First-principles data

Formula  Symmetry  Method  Shear modulus [GPa]  Young's modulus [GPa]  lab value
B1 Mn4 Sb2  I4/mcm, tetragonal  r2SCAN  42  99  -
gallium(III) arsenide  Pnnm, orthorhombic  r2SCAN  43  106  GaAs (F-43m): shear modulus 46.6 GPa, Young's modulus 118 GPa
CsTh4Al3Si7  P-6m2  r2SCAN  31  80  -
Ba4 Na2 O5  R3̄m, rhombohedral  r²SCAN+rVV10  30  80  -
Ag1 Ba1 F1 Te1  P4/nmm, tetragonal  r²SCAN+rVV10  18  49  -
Bi1 F5 In2 O2  Cmc2₁, orthorhombic  r²SCAN+rVV10  42  113  -
K2 S3 Sb1 Se2 V1  Pnma, orthorhombic  r²SCAN+rVV10  8  20  -
Fe2P-type Mn2P  P-62m  r2SCAN  87  207  -
C3 Ti2 Zr1  P3̄m1, trigonal  r2SCAN  178  431  -
H3 Na1 O6 Sn2  Cm, monoclinic  r²SCAN+rVV10  35  94  -
Ba3 Mg4 Na8 O32 P8 Sr1  P3̄, trigonal  r2SCAN  52  131  -
Na1 O3 Os1  P2₁/m, monoclinic  r2SCAN  71  178  -
trivanadium tetrasulfide  P6₃/m, hexagonal  r2SCAN  47  111  -
Ag1 Ga1 Mg2 Te5 Zn1  C222₁, orthorhombic  r²SCAN+rVV10  16  43  -
Ni2BeSi2  P4/mmm  r2SCAN  82  213  -
C32 Si31 Ti1  P4̄3m, cubic  r²SCAN+rVV10  190  445  -
δ-Pd₂Al₃  P3̄m1, trigonal  r2SCAN  74  189  -
Ca3Ag4ZnAs4S12  R3  r2SCAN  9  23  -
As4 Mg4 Sn1  P4̄3m, cubic  r²SCAN+rVV10  24  63  -
Ag1 Cs1 Hg2 Si2 Te6  P1̄, triclinic  r²SCAN+rVV10  7.1  18.2  -
Al3 B1 O6  Pm, monoclinic  r2SCAN  80  202  -
Hf7 Li8 N12  C2/m, monoclinic  r2SCAN  132  312  -
Cu1 Mo7 O48 Ta16  P1, triclinic  r²SCAN+U  61  156  -
Zr3ON3  I-43m  r2SCAN  92  229  -
Ac2 N1 Ni1  Cmcm, orthorhombic  r2SCAN  34  88  -
O6 Pd1 V2  P1̄, triclinic  r²SCAN+U+rVV10  18  45  -
Al1 K1 Si1  P6₃/mmc, hexagonal  r2SCAN  26  63  -
Co1 Ni16 O32 Si7  Cm, monoclinic  r²SCAN+U  81  208  -
Ni1 Pt6 Zn2  Amm2, orthorhombic  r2SCAN  76  205  -
Cu2 Te4 W1  I4̄3m, cubic  r2SCAN  8  21  -
Co1 Ge3 La1  I4mm, tetragonal  r2SCAN  59  149  -
Ca2 Mg1 Pd2  Immm, orthorhombic  r2SCAN  26  68  -